First-principles data

compound & space group & functional & result \\
\hline
CrTi5ZrN7 & I4mm & DFT-PBEsol & unit-cell parameter a 3.017 angstrom; lattice parameter c 29.62 angstrom \\
Li$_3$GaAl$_2$O$_6$ & C2/m & DFT-PBEsol & unit-cell parameter a 9.656 angstrom; b-axis lattice constant 2.839 angstrom; lattice parameter c 8.122 angstrom \\